Relaxed structures from a DFT study of these cases:
- the reaction Ga* + Cl* + iPrOH(g) → Ga(OiPr)* + HCl(g) at a top Ga atom (originally bonded to 3 N and 2 Cl) on GaN(0001), with three Cl for every four top Ga atoms
- a top Ga atom (originally bonded to 3 N and 2 Cl) carrying 1 OiPr (the surface has 1 Cl fewer) on GaN(0001), with three Cl for every four top Ga atoms

They can include metastable forms and reference structures, such as a clean host or a free molecule. Learned potentials proposed many of the starting structures, and made any amorphous part.

A slab (C3Cl8Ga48H16N48O), relaxed in r2SCAN+rVV10 with the first 57 atoms held:
124
Lattice="11.0056 0 0 -5.5028 9.5311 0 0 0 32.5" pbc="T T F"
H 1.829 0.009 6
H -0.906 1.589 6
H 1.829 3.167 6
H 7.332 3.187 6
H 4.597 4.766 6
H 7.332 6.345 6
H 1.829 6.364 6
H -0.906 7.943 6
H 1.829 9.522 6
N 7.339 0.003 7.02
N 4.586 1.589 6.954
N 10.085 1.589 7.02
N 1.836 3.18 7.02
N 7.339 3.174 7.02
N -0.917 4.766 6.954
N 4.582 4.766 7.02
N -3.667 6.357 7.02
N 1.836 6.351 7.02
N -0.921 7.943 7.02
N 4.586 7.943 6.954
N -3.667 9.528 7.02
Ga 3.708 0.068 7.603
Ga 0.917 1.589 7.639
Ga 6.341 1.589 7.603
Ga 3.708 3.109 7.603
Ga -1.795 3.245 7.603
Ga 0.838 4.766 7.603
Ga 6.42 4.766 7.639
Ga -1.795 6.286 7.603
Ga 3.708 6.422 7.603
Ga 0.917 7.943 7.639
Ga 6.341 7.943 7.603
Ga 3.708 9.463 7.603
N 3.668 0 9.56
N 9.171 0 9.56
N 0.917 1.589 9.56
N 6.42 1.589 9.56
N -1.834 3.177 9.56
N 3.668 3.177 9.56
N 0.917 4.766 9.56
N 6.42 4.766 9.56
N -1.834 6.354 9.56
N 3.668 6.354 9.56
N -4.586 7.943 9.56
N 0.917 7.943 9.56
Ga 1.834 0 10.198
Ga 7.337 0 10.198
Ga -0.917 1.589 10.198
Ga 4.586 1.589 10.198
Ga 1.834 3.177 10.198
Ga 7.337 3.177 10.198
Ga -0.917 4.766 10.198
Ga 4.586 4.766 10.198
Ga -3.669 6.354 10.198
Ga 1.834 6.354 10.198
Ga -0.917 7.943 10.198
Ga 4.586 7.943 10.198
N 4.612 1.596 12.142
N 1.852 3.157 12.137
N 7.331 3.171 12.145
N 4.582 4.774 12.135
N -3.659 6.35 12.143
N 1.811 6.338 12.129
N 4.582 7.922 12.148
N -0.922 7.973 12.134
N -3.687 9.525 12.142
N 1.861 9.52 12.135
N -0.917 1.617 12.151
N -0.936 4.773 12.151
Ga 3.654 0.04 12.785
Ga 9.208 0.002 12.778
Ga 0.916 1.587 12.804
Ga 6.446 1.567 12.802
Ga 3.693 3.177 12.796
Ga 9.147 3.197 12.834
Ga 0.904 4.731 12.762
Ga 6.415 4.762 12.773
Ga 3.636 6.34 12.79
Ga -1.822 6.386 12.789
Ga 0.916 7.942 12.75
Ga 6.414 7.925 12.799
N 3.639 0.102 14.715
N 3.72 3.181 14.738
N 0.88 4.685 14.689
N 6.406 4.772 14.696
N 3.564 6.309 14.745
N 0.914 7.938 14.677
N 3.762 9.527 14.715
N 6.513 1.513 14.758
N 0.917 1.585 14.752
N 9.112 3.232 14.812
N -1.802 6.457 14.753
N 6.403 7.895 14.754
Ga 1.715 6.311 15.33
Ga -0.894 8.081 15.334
Ga 1.928 9.443 15.336
Ga -0.914 1.629 15.392
Ga 1.874 3.152 15.358
Ga -0.937 4.837 15.428
Ga 4.614 4.764 15.425
Ga 7.354 6.316 15.363
Ga 4.549 7.861 15.413
Ga -3.689 9.517 15.386
Ga 4.701 1.643 15.481
Ga 7.23 3.198 15.468
O 5.64 3.007 16.794
Cl -2.813 5.129 17.244
Cl 0.408 5.988 17.242
Cl 5.1 6.321 17.212
Cl 2.722 8.525 17.273
Cl -0.525 9.269 17.272
Cl -0.941 1.959 17.538
Cl 2.32 3.2 17.496
Cl -3.846 9.126 17.523
H 7.201 1.259 18.027
C 5.604 2.712 18.254
H 4.78 2.005 18.363
C 6.898 2.07 18.685
H 7.701 2.805 18.726
H 4.351 4.378 18.87
C 5.296 3.909 19.125
H 6.095 4.648 19.101
H 6.782 1.642 19.682
H 5.215 3.539 20.15

A slab (C3Cl8Ga48H16N48O), relaxed in r2SCAN+rVV10 with the first 57 atoms held:
124
Lattice="11.0056 0 0 -5.5028 9.5311 0 0 0 32.5" pbc="T T F"
H 1.829 0.009 6
H -0.906 1.589 6
H 1.829 3.167 6
H 7.332 3.187 6
H 4.597 4.766 6
H 7.332 6.345 6
H 1.829 6.364 6
H -0.906 7.943 6
H 1.829 9.522 6
N 7.339 0.003 7.02
N 4.586 1.589 6.954
N 10.085 1.589 7.02
N 1.836 3.18 7.02
N 7.339 3.174 7.02
N -0.917 4.766 6.954
N 4.582 4.766 7.02
N -3.667 6.357 7.02
N 1.836 6.351 7.02
N -0.921 7.943 7.02
N 4.586 7.943 6.954
N -3.667 9.528 7.02
Ga 3.708 0.068 7.603
Ga 0.917 1.589 7.639
Ga 6.341 1.589 7.603
Ga 3.708 3.109 7.603
Ga -1.795 3.245 7.603
Ga 0.838 4.766 7.603
Ga 6.42 4.766 7.639
Ga -1.795 6.286 7.603
Ga 3.708 6.422 7.603
Ga 0.917 7.943 7.639
Ga 6.341 7.943 7.603
Ga 3.708 9.463 7.603
N 3.668 0 9.56
N 9.171 0 9.56
N 0.917 1.589 9.56
N 6.42 1.589 9.56
N -1.834 3.177 9.56
N 3.668 3.177 9.56
N 0.917 4.766 9.56
N 6.42 4.766 9.56
N -1.834 6.354 9.56
N 3.668 6.354 9.56
N -4.586 7.943 9.56
N 0.917 7.943 9.56
Ga 1.834 0 10.198
Ga 7.337 0 10.198
Ga -0.917 1.589 10.198
Ga 4.586 1.589 10.198
Ga 1.834 3.177 10.198
Ga 7.337 3.177 10.198
Ga -0.917 4.766 10.198
Ga 4.586 4.766 10.198
Ga -3.669 6.354 10.198
Ga 1.834 6.354 10.198
Ga -0.917 7.943 10.198
Ga 4.586 7.943 10.198
N 1.83 0.013 12.144
N 7.316 0.017 12.14
N 4.595 1.589 12.147
N 10.068 1.567 12.134
N 1.836 3.155 12.149
N 7.33 3.207 12.135
N -0.89 4.755 12.13
N -3.65 6.359 12.145
N 1.839 6.382 12.137
N -0.919 7.933 12.135
N 4.601 7.931 12.144
N 4.564 4.749 12.151
Ga -1.833 3.176 12.744
Ga 0.883 1.583 12.795
Ga 6.425 1.622 12.802
Ga 3.663 3.146 12.835
Ga 0.954 4.772 12.762
Ga 6.399 4.796 12.783
Ga -1.806 6.332 12.789
Ga 3.671 6.355 12.799
Ga -4.567 7.946 12.799
Ga 0.905 7.964 12.803
Ga -1.828 9.529 12.767
Ga 3.641 9.498 12.786
N -1.828 3.176 14.673
N 1.006 4.775 14.688
N 6.377 4.849 14.717
N -1.746 6.284 14.742
N 3.671 6.356 14.748
N 0.887 7.986 14.743
N -1.831 9.516 14.694
N 3.592 9.455 14.717
N 0.812 1.566 14.757
N 6.439 1.707 14.758
N 3.649 3.099 14.812
N -4.534 7.951 14.754
Ga 9.957 1.539 15.334
Ga 7.368 3.302 15.335
Ga -0.82 4.683 15.324
Ga 1.861 0.034 15.362
Ga 1.782 3.125 15.433
Ga 4.548 4.748 15.392
Ga -3.58 6.361 15.416
Ga 1.838 6.401 15.359
Ga 4.609 7.932 15.384
Ga -0.934 7.965 15.419
Ga 7.231 0.074 15.488
Ga 4.621 1.487 15.468
O 5.592 0.213 16.8
Cl 2.475 1.353 17.244
Cl 0.117 3.715 17.241
Cl -2.511 7.613 17.211
Cl 8.751 1.27 17.274
Cl 7.771 4.452 17.27
Cl 4.282 4.557 17.537
Cl 1.583 6.764 17.498
Cl 5.03 7.989 17.521
H 6.331 2.434 18.045
C 5.864 0.325 18.26
H 1.385 9.495 18.369
C 5.773 1.765 18.696
H 4.736 2.096 18.733
H -0.456 7.936 18.869
C -0.523 8.989 19.126
H -1.563 9.312 19.101
H 6.196 1.872 19.698
H -0.165 9.1 20.153
